Simulation summary

- NaAuSe2 (P21/c): r2SCAN + spin-orbit coupling (remark: The undoped crystal's own electrons and holes change the coefficient by 10 μV/K or more up to 10¹⁹ per cm³ at 900 K, and the second set's often at heavier doping and lower temperature too. Those values hang on the gap, and on giving electrons and holes the same relaxation time. r2SCAN usually makes a gap too narrow. HSE06 gives these bands a gap of 1.56 eV) undoped carriers of each sign (600 K) 1e+16 per cm³, undoped carriers of each sign (900 K) 7.7e+17 per cm³
- SrBiO(AsO4) (P-1): DFT-r2SCAN highest polar longitudinal frequency 875 cm-1